Simulation summary

| formula | symmetry | system | method | remark | result |
|---|---|---|---|---|---|
| BaGe2P2 | #105 | P-site Si | r2SCAN with HSE06 band edges | - | zero phonon line (electron capture at charge 0) 0.70 eV; relaxation energy (electron capture at charge 0) 0.18 eV; mean phonon energy (electron capture at charge 0) 20 meV; lower bound on the Huang Rhys factor (electron capture at charge 0) 8.9; classical barrier to nonradiative capture (electron capture at charge 0) 0.37 eV; emission peak if radiative (electron capture at charge 0) 0.52 eV |
| K3Na2P3Sn | #64 | Sn-site Ni | HSE06 hybrid DFT | - | transition level above valence band (+2/+1) 0.42 eV; transition level below conduction band (+2/+1) 1.40 eV; transition level above valence band (+1/-1) 0.89 eV; transition level below conduction band (+1/-1) 0.93 eV; transition level above valence band (-1/-2) 1.53 eV; transition level below conduction band (-1/-2) 0.30 eV |
| AgCuZnSiTe4 | I-4 | Li on Zn's site, in the growth that favours it most | r2SCAN+rVV10 with HSE06 band edges | - | formation energy with Fermi level at valence band top (charge 0) 0.28 eV; formation energy with Fermi level at valence band top (charge -1) 0.32 eV |
| bixbyite indium oxide | #206 | In-site Sn complexed with a vacancy on the In sublattice | HSE06 hybrid DFT | - | net spin moment (charge -2) 0 μB |
| Al2CaO6Si | #9 | vacancy on the O sublattice, site 4a at 0.37 0.22 0.08 | r2SCAN with HSE06 band edges | further charges may be stable | transition level above valence band (+2/+1) 3.85 eV; transition level below conduction band (+2/+1) 2.79 eV; transition level above valence band (+1/0) 4.03 eV; transition level below conduction band (+1/0) 2.62 eV |
| ZnS | - | Cr migration by the interstitial mechanism, zinc-blende, charge +1, unpaired electrons: 5 | r2SCAN meta-GGA | this method missed its lab check | migration barrier (in all three dimensions) 0.54 eV |
| strontium magnesium molybdate | #87 | O-site F, site 8h at 0.22 0.29 0 | r2SCAN with HSE06 band edges | further charges may be stable | emission width at 300 K (hole capture at charge 0) 0.64 eV |
| CaRu0.5Sn0.5O3 | #62 | random substitutional alloy | r2SCAN meta-GGA | - | mean nearest neighbour distances (Sn–O) 2.05 Å; mean nearest neighbour distances (Ru–O) 2.01 Å |